DFT results

| Crystal | Symmetry | Case | Functional | Remark | As 3d ΔBE (initial state, defective minus perfect crystal, 4-atom average at 2.6 Å from the defect center) [eV] | As 3d ΔBE (initial state, defective minus perfect crystal, 4-atom average at 4.7 Å from the defect center) [eV] |
|---|---|---|---|---|---|---|
| zinc-blende GaAs | F-43m | Sc on Ga's site, charge 0 | r2SCAN | such values missed their lab check; one k-point can split like atoms by about 0.3 eV | -0.40 | 0.01 |